We ran r²SCAN on HSE06 geometries on a Si atom occupying a N lattice site in gallium nitride GaN (charge 0, spin 1/2, about C1 symmetry, nucleus: Ga with 4 N at 1.92 to 1.95 Å, 5.0 Å from the atom with the most spin) and found that its nuclear quadrupole coupling constant (NQCC) of gallium-69 is -7.21 MHz and its net unpaired spin inside the atomic Voronoi polyhedron is 0.006 electrons.